Computed values

monoclinic Li3CrCl6 [C2/m, monoclinic]
functional: r2SCAN+U
E_f: -1.77 eV/atom

HoNiSi [Pnma]
functional: DFT (PBE)
E_f: -0.83 eV/atom

orthorhombic TlAcSe2 [Amm2, orthorhombic]
functional: HSEsol
E_f: -1.55 eV/atom

monoclinic Ba2EuI4Cl2 [Cc, monoclinic]
functional: DFT (PBE)
E_f: -1.98 eV/atom

cubic Zr2TiPb [Fm-3m, cubic]
functional: DFT (PBE)
E_f: 0.02 eV/atom

Cu2Nb3S6 [Cm]
functional: DFT (r2SCAN)
E_f: -1.08 eV/atom

cubic KNaMo2O6 [Fm-3m, cubic]
functional: DFT (PBE)
E_f: -2.02 eV/atom

CrTiOCl7 [Imm2]
functional: DFT (PBE)
E_f: -1.40 eV/atom

orthorhombic BaB2Se6 [Cmce, orthorhombic]
functional: DFT (PBE)
E_f: -0.59 eV/atom

hexagonal Fe6Si2P [P-62m, hexagonal]
functional: DFT (r2SCAN)
E_f: -0.27 eV/atom

tetragonal Mn2RhPd [I4/mmm, tetragonal]
functional: r2SCAN+rVV10
E_f: -0.46 eV/atom

chalcopyrite LiGaSe2
functional: r2SCAN+rVV10
E_f: -1.04 eV/atom